Calculated properties

[RPBE//r²SCAN+rVV10] α-cristobalite SiO2(101) slab with 4.9 surface NH2 sites per nm², reaction NH2* + aniline → NHPh* + NH3 (surface group's replacement), 1.63 nm² supercell (remark: not checked against measurements; the surface is metastable, as it has a lower form): barrier height ΔE‡ referenced to the adsorbed reactant state = 1.69 eV, E_TS relative to the separated reactants = 1.76 eV, ΔE‡_rev (adsorbed products → TS) = 1.65 eV, overall barrier for reaction and desorption, taken as the largest uphill energy difference from any earlier to any later state = 1.76 eV
[harmonic transition-state theory on RPBE//rev-vdW-DF2] step in which adsorbed MoO2(CH3)Cl and adsorbed H react to give adsorbed MoO2Cl and adsorbed CH4 on Mo(111): log10 of the forward rate constant in s⁻¹ at 200 °C, per site at unit coverages = 5.7, log10 of the forward rate constant in s⁻¹ at 300 °C, per site at unit coverages = 7.1, log10 of the forward rate constant in s⁻¹ at 400 °C, per site at unit coverages = 8.1, log10 of the site-normalized backward rate constant in s⁻¹ at unit coverages, 300 °C = 3.0
[LDA] 2L HfS2 with antiparallel AbC-AcB stacking order, stacking read from the bottom up, capitals denote anions, electrostatically doped in a symmetric double-gate geometry, carrier temperature 300 K, ions clamped (remark: not checked against measurements): carrier fraction in layer 1 (counted from the bottom) at 3×10¹³ cm⁻² hole doping = 0.56, carrier fraction in layer 2 (counted from the bottom) at 3×10¹³ cm⁻² hole doping = 0.44, carrier fraction in layer 1 (counted from the bottom) at 1×10¹³ cm⁻² hole doping = 0.63, carrier fraction in layer 2 (counted from the bottom) at 1×10¹³ cm⁻² hole doping = 0.37, carrier fraction in layer 1 (counted from the bottom) at 0.3×10¹³ cm⁻² hole doping = 0.70, carrier fraction in layer 2 (counted from the bottom) at 0.3×10¹³ cm⁻² hole doping = 0.30
[B3LYP-D4/C-PCM] second intermediate in the aqueous cleavage of the Si-O bond of SiF3-OSi(OH)3 (a cluster model of SiO2) by F⁻, 3 further explicit waters, etchant at 1 mol/L, associative path; at this point: adduct: Si–O(leaving group) distance = 1.717 Å
[RPBE//rev-vdW-DF2] Ru(cymene) adsorbed on Ru(10-11), cymene: p-cymene (remark: the same calculation in rev-vdW-DF2 missed its lab check): formation energy (reference species: Ru(s), CH4(g), H2(g)) = 9.77 eV
[r²SCAN+rVV10] amorphous InGaZnO4 surface with an OH density of 6.9 nm⁻², reaction O-H* + O-SiH(NMe2)2* → (O)2SiH(NMe2)* + HNMe2 (later ligand exchange; following O-H* + SiH(NMe2)3 → O-SiH(NMe2)2* + HNMe2; the grafted Si is bonded to one O of the surface), 1.16 nm² surface cell (remark: not checked against measurements; one patch of a glass that a learned potential made): reaction energy to separated products at the most favourable site found = 0.23 eV
[transition-state theory on optB88-vdW//r²SCAN+rVV10] H/Si(100)-(2×1) at one H per dimer atom, reaction SiH3(NSi2H6) → SiH3* + NSi2H6* (opening one of the surface's Si-Si bonds), cell footprint 1.18 nm², gas pressure set to 10 Pa (remark: r2SCAN+rVV10 missed its lab check on sticking probabilities; with estimated vibrations): log10 of the rate constant from the adsorbed state in s⁻¹ at 250 °C = -6.7
[r²SCAN+rVV10] CH4 on aminated m-HfO2(001) with 3.8 nm⁻² of bridging NH2 and 3.8 nm⁻² of bridging OH, molecularly adsorbed at 0.95 per nm² (remark: the surface is metastable, as it has a lower form): shortest adsorbate-surface H(ads)···Hf(surf) contact (non-bonded) = 3.05 Å, maximum change in C–H bond length upon adsorption = 0.004 Å
[HSE06] disilicon dinitride oxide in Cmc21, B substitutional on Si, energetically preferred configuration in each charge state (remark: not checked against measurements): relaxation volume in charge state 0 = -9.1 Å³
[r²SCAN+rVV10//rev-vdW-DF2] Rh(111) with adsorbed CH2CHCHCH (remark: the same calculation in rev-vdW-DF2 missed its lab check; the slab's lower magnetic state isn't used): formation energy with CH4(g) and H2(g) as reference states = 3.12 eV
[rev-vdW-DF2//r²SCAN+rVV10] hydroxylated monoclinic ZrO2 (-111) surface with a bridging OH density of 4.5 nm⁻², MoCl5 adsorbed on a full inhibitor layer of trimethoxy(propyl)silane (bound by Si(nPr)(OMe)3 + H* → SiC5H13O2* + CH4O; 2.3 per nm²), 1.33 nm² supercell (remark: not checked against measurements; includes a rearrangement of the surface): molecular adsorption energy (negative if bound) = -0.40 eV
[rev-vdW-DF2] TaF3 adsorbed on Si-terminated TaSi2(10-12) (remark: some starts fell apart, so it may be short-lived): ΔZPE_ads = 0.03 eV, adsorbate net charge from Bader charge analysis = -0.07 e, work function change upon adsorption at one adsorbate per 1.53 nm² = 0.36 eV, harmonic ν_max of the adsorbate = 619 cm⁻¹
[rev-vdW-DF2] Cl adlayer on the Si-terminated Mo5Si3(110) surface, surface cell area 1.01 nm²: surface work function at 5.0 adsorbates/nm² = 5.42 eV, average QTAIM (Bader) charge per adsorbate at 5.0 nm⁻² = -0.59 e, surface work function at 6.0 adsorbates/nm² = 5.58 eV, average QTAIM (Bader) charge per adsorbate at 6.0 nm⁻² = -0.61 e, surface work function at 7.0 adsorbates/nm² = 5.56 eV, average QTAIM (Bader) charge per adsorbate at 7.0 nm⁻² = -0.61 e
[r2SCAN] Ta segregant at the N-terminated Mo(110)/TiN(111) coincidence interface, one impurity atom per 0.98 nm², near-coincidence match of 14:13 surface cells, in-plane rotation 0.8°, misfit accommodated by straining TiN 0.2% and -2.7% (remark: not checked against measurements; an idealized interface, with no sites tried inside the TiN; the fracture surfaces are metastable): E_seg^FS, solute from a bulk substitutional site in Mo to the TiN fracture surface (negative = binding) = -1.94 eV
[one-shot HSE06 on r²SCAN+rVV10 orbitals and geometries] a free-standing (100) film of 6 cation layers cut from brookite (Pbca) TiO2, indexed on a 9.2 × 5.4 × 5.1 Å cell, with 3 H2O taken up on each face per 28 Å² cell (remark: not checked against measurements; some molecules are loosely bound and turn easily; sensitive to the arrangement of H): Δ(E_vac − E_VBM) relative to the bare film (bulk VBM, mean of the two faces) = -1.17 eV
[r2SCAN] titanium nitride in Fm-3m, [111] compression with full transverse and shear relaxation: transverse strain ε_[1-10] under an applied compressive strain of 21% = 8.2 %, transverse strain ε_[1-10] under an applied compressive strain of 22% = 8.9 %
[transition-state theory on optB88-vdW//r²SCAN+rVV10] bare W(110), MoOCl4 adsorbed on a full inhibitor layer of butylphosphonic acid (bound by BuPO3H2 → PC4H10O3* + ½ H2; 5.4 per nm²), 1.48 nm² cell (remark: not checked against measurements; each molecule is taken to wait as the bound ion; the adsorbed precursor is ionized, so this holds only at about one per cell; with estimated vibrations): Arrhenius E_a for molecular desorption at 400 °C = 2.09 eV, base-10 logarithm of the rate constant for desorption of the intact molecule in s⁻¹ at 250 °C = -3.6, base-10 logarithm of the rate constant for desorption of the intact molecule in s⁻¹ at 400 °C = 0.9, base-10 logarithm of the rate constant for desorption of the intact molecule in s⁻¹ at 550 °C = 3.7
[r²SCAN+rVV10 + harmonic transition-state theory on rescaled r²SCAN geometries and vibrations] dinickel silicide in Pnma, diffusion of interstitial O, slowest direction, parallel to [001] (remark: not checked against measurements): log10 diffusivity (m²/s, T = 100 °C) = -25.2, log10 diffusivity (m²/s, T = 400 °C) = -17.0, log10 diffusivity (m²/s, T = 800 °C) = -13.2, diffusion E_a (local Arrhenius slope, 400 °C) = 1.37 eV, common logarithm of the diffusion frequency factor D₀ in m²/s at 400 °C = -6.7
[transition-state theory on HSE06-D3(BJ)//r²SCAN+rVV10] amorphous Al2O3 surface with an OH density of 7.2 nm⁻², tetrakis(dimethylamido)molybdenum adsorbed on a full inhibitor layer of aniline (bound by aniline + OH* → C6H6N* + H2O; 4.5 per nm²), less one molecule per cell,, 1.11 nm² supercell (remark: not checked against measurements; one patch of a glass that a learned potential made; the slab has a lower form; with estimated vibrations): base-10 logarithm of the rate constant for desorption of the intact molecule in s⁻¹ at 150 °C = 10.6, base-10 logarithm of the rate constant for desorption of the intact molecule in s⁻¹ at 250 °C = 12.2
[r2SCAN] amorphous In-Ga-Zn oxide (In:Ga:Zn = 1:2:1), O atom (bonded to 3 Ga; 2.93 Å from the defect) at an O vacancy holding one H (charge +1; as H on metal; the missing O was bonded to 3 Ga; nearest metals Ga at 1.7 Å, Ga at 2.7 Å, Zn at 3.2 Å, Ga at 3.3 Å and Zn at 3.5 Å) (remark: such values missed their lab check; a learned potential made the glass): ¹⁷O QCC (C_Q) = 4.98 MHz, η_Q = 0.73
[r²SCAN+rVV10] hydroxylated wurtzite ZnO(0001), with 5.6 bridging OH per nm², band of the bend of OH bonded to three Zn (the higher in wavenumber of 2 such; 4 modes per cell) at the reacting site before the step O-H* + MoO2Cl2 → O-MoO2Cl* + HCl, 1.1 nm² cell (remark: such values missed their lab check in r2SCAN+rVV10; the slab has an unscreened polarization field): intensity-weighted band center in the harmonic approximation = 590 cm⁻¹, harmonic vibrational frequency upon H-to-D isotopic substitution = 442 cm⁻¹
[PBE0-D3(BJ)] gaseous SiF3(NCO): d(Si-F), centre to ligand = 1.564 Å, d(Si-N), centre to ligand = 1.665 Å, central Si atomic charge from intrinsic atomic orbitals = 2.05 e, central-atom Si charge from Bader charge analysis = 3.32 e
[r2SCAN] Sc-doped polar orthorhombic Hf0.5Zr0.5O2 (Pca2₁) with Sc on 6.25% of cation sites and charge-compensating vacancies on 1.56% of O sites, -2% biaxially strained (001) film, disorder represented by a single Hf15Zr15Sc2O63 SQS, concerted polarization flip along the tetragonal pathway (remark: the same calculation in r2SCAN+rVV10 missed its lab check; real films switch at far lower fields): intrinsic E_c from the steepest slope of the path (forward) = 11.7 MV/cm, intrinsic coercive field for backward switching, from the steepest slope of the energy path = 11.3 MV/cm
[r²SCAN + Boltzmann transport with electron-phonon scattering] A15 IrNb3 (remark: this method missed its lab check on Hall coefficients for a constant mean free path): 295 K ordinary Hall coeff. (low field, − for electrons, + for holes) = 1.20 ×10⁻¹⁰ m³/C, phonon-limited μ_H(295 K) = 4.1 cm2/V·s